[DFT-LDA] TiSi2-type TiGe₂: density of states N(E) averaged over approximately E_F ± 0.2 eV = 0.359 states/eV per atom
[GGA-PBE] monoclinic Cr₃Se₄ (110) surface, film 10.5 angstroms in thickness: density of states N(E) averaged over approximately E_F ± 0.2 eV = 0.371 states/eV per atom, spin polarization near E_F = 99.96 %, highest spin moment of any atom = 3.151 μB
[vdW-DF] orthorhombic N2 Ta1 W1 (100) surface (Imm2), film 8.8 angstroms in thickness: density of states N(E) averaged over approximately E_F ± 0.2 eV = 0.360 states/eV per atom
[GGA-PBE] Fe3Si (Fm-3m), (110) surface, 5.9 Å film: density of states N(E) averaged over approximately E_F ± 0.2 eV = 0.975 states/eV per atom, spin polarization near E_F = -38.53 %, highest spin moment of any atom = 2.585 μB
[r2SCAN+D3(BJ)] Pt3Au2Ag (Amm2), (010) surface, 8.3 Å film (remark: doubtful): density of states N(E) averaged over approximately E_F ± 0.2 eV = 0.619 states/eV per atom
[BLYP] MoO2 (Fd-3m), (001) surface, 8.1 Å film: density of states N(E) averaged over approximately E_F ± 0.2 eV = 0.516 states/eV per atom
[GGA-PBE] CsCl-type AlPd (110) surface, film 10.8 angstroms in thickness: density of states N(E) averaged over approximately E_F ± 0.2 eV = 0.341 states/eV per atom
[GGA-PBE] B27 FeB (001) surface, film 5.9 angstroms in thickness: density of states N(E) averaged over approximately E_F ± 0.2 eV = 0.607 states/eV per atom, spin polarization near E_F = -48.74 %, highest spin moment of any atom = 1.960 μB
[DFT-LDA] alpha-SnO (P4/nmm) (remark: doubtful): density of states N(E) averaged over approximately E_F ± 0.2 eV = 0.033 states/eV per atom
[vdW-DF-cx] trigonal C3 Ta2 Zr1 (112̄0) surface (P3̄m1), film 9.6 angstroms in thickness: density of states N(E) averaged over approximately E_F ± 0.2 eV = 0.350 states/eV per atom
[PBE+D3(BJ)] hexagonal Ag1 Al1 (112̄0) surface (P6̄m2), film 10.4 angstroms in thickness (remark: doubtful): density of states N(E) averaged over approximately E_F ± 0.2 eV = 0.294 states/eV per atom
[GGA-PBE] Ti2CN (R-3m), (10-10) surface, 4.4 Å film: density of states N(E) averaged over approximately E_F ± 0.2 eV = 0.768 states/eV per atom